DFT results

As measured, Bi (R-3m) has a = 4.546 Å (rhombohedral) and a density of 9.8 g/cm³ (A7, 293 K). When elemental bismuth-I is calculated with DFT (PBEsol), the length of lattice vector a is 4.525 Å, the length of lattice vector c is 11.62 Å, the ρ_calc is 10.11 g/cm3, the mean nearest-neighbour distance is 3.078 Å and the shortest nearest-neighbor distance is 3.078 Å.
We ran DFT (r2SCAN) on CdHgTe2 (Pmc21) and found that its length of lattice vector a is 4.643 Å, its unit-cell edge length b is 8.023 Å, its length of lattice vector c is 7.613 Å, its ρ_calc is 6.654 g/cm3, its mean nearest-neighbour distance is 2.841 Å and its shortest nearest-neighbor distance is 2.838 Å.